{"formula": "Y/W co-substituted Pca2₁ ZrO2 (Y on 12.5% of cation sites, W on 6.25% of cation sites)", "case": "fully relaxed, one Zr26Y4W2O64 special quasirandom structure (SQS), single-domain, x_1 along the long axis and x_3 along P, with P referenced to fluorite", "xc": "r2SCAN", "remark": "not checked against measurements", "elastic constant C44 [GPa]": 78, "elastic constant C55 [GPa]": 66, "elastic constant C66 [GPa]": 100}
{"formula": "Al/Ta co-substituted Pca2₁ HfO2 (Al on 3.12% of cation sites, Ta on 3.12% of cation sites)", "case": "fully relaxed, one Hf30AlTaO64 special quasirandom structure (SQS), single-domain, x_1 along the long axis and x_3 along P, with P referenced to fluorite", "xc": "PBEsol", "remark": "not checked against measurements", "elastic constant C44 [GPa]": 88, "elastic constant C55 [GPa]": 87, "elastic constant C66 [GPa]": 126}
{"formula": "polar orthorhombic (Pca21) HfO2 with Gd on 3.12% of the cation sites and Nb on 3.12% of the cation sites", "case": "stress-free, one quasi-random Hf30GdNbO64 cell, single domain, axis 1 the long one and 3 along the polarization as counted from fluorite", "xc": "r2SCAN", "remark": "not checked against measurements", "elastic constant C44 [GPa]": 94, "elastic constant C55 [GPa]": 90, "elastic constant C66 [GPa]": 133}
{"formula": "La/Nb co-substituted Pca2₁ ZrO2 (La on 3.12% of cation sites, Nb on 3.12% of cation sites)", "case": "fully relaxed, one Zr30LaNbO64 special quasirandom structure (SQS), single-domain, x_1 along the long axis and x_3 along P, with P referenced to fluorite", "xc": "PBEsol", "remark": "not checked against measurements", "elastic constant C44 [GPa]": 79, "elastic constant C55 [GPa]": 80, "elastic constant C66 [GPa]": 115}